Simulation summary

crystal & case & functional & result \\
\hline
rock salt Zn0.67Mg0.33O with uncompensated vacancies on 4.17% of the O sites & stress-free, one quasi-random Zn32Mg16O46 cell & r2SCAN+rVV10 & effective coordination number of Zn 5.6; mean bond length around Zn 2.127 Å; effective coordination number of Mg 6.0; mean bond length around Mg 2.100 Å; effective coordination number of O 6.0; mean bond length around O 2.116 Å \\
rock salt ZnS with Mg on 16.7% of the cation sites & stress-free, one quasi-random Zn40Mg8S48 cell & r2SCAN+rVV10 & effective coordination number of Zn 5.9; mean bond length around Zn 2.523 Å; effective coordination number of Mg 6.0; mean bond length around Mg 2.572 Å; effective coordination number of S 5.9; mean bond length around S 2.531 Å \\
ZnO in the NaCl (B1) structure containing 25% lithium and 25% aluminum on the metal sites & no applied stress, one SQS realization with cell contents Zn$_{24}$Li$_{12}$Al$_{12}$O$_{48}$ & r2SCAN+rVV10 & effective coordination number of Zn 5.7; mean bond length around Zn 2.091 Å; effective coordination number of Al 5.6; mean bond length around Al 1.920 Å; effective coordination number of Li 5.5; mean bond length around Li 2.104 Å \\